Calculated properties

We ran DFT-r2SCAN on rhombohedral RhAg2KF6 in R-3, no. 148 and found that its conduction-band effective mass is 0.61 mₑ.
When SrNp(PO4)2 in Cmce is calculated with DFT-r2SCAN, the conduction-band effective mass is 14.00 mₑ.
When orthorhombic Cr2CdSeS3 in Imm2, no. 44 is calculated with DFT-r2SCAN, the conduction-band effective mass is 0.38 mₑ.
We ran DFT-r2SCAN on monoclinic sodium silicide in C2/c, no. 15 and found that its conduction-band effective mass is 0.44 mₑ.
We ran r2SCAN+rVV10 on trigonal NpRbCl6 in P-31c, no. 163 and found that its conduction-band effective mass is 6.40 mₑ.
We ran r2SCAN+rVV10 on monoclinic ReHg2Br8 in C2/m, no. 12 and found that its conduction-band effective mass is 18.00 mₑ.
When orthorhombic AgCeSrSe2S in Cmcm, no. 63 is calculated with r2SCAN+rVV10, the conduction-band effective mass is 1.80 mₑ.
We ran DFT-r2SCAN on rhombohedral TlSeO4 in R-3, no. 148 and found that its conduction-band effective mass is 0.77 mₑ.